zinc-blende SiC by WC => E − E(R3m) -0.63 meV atom⁻¹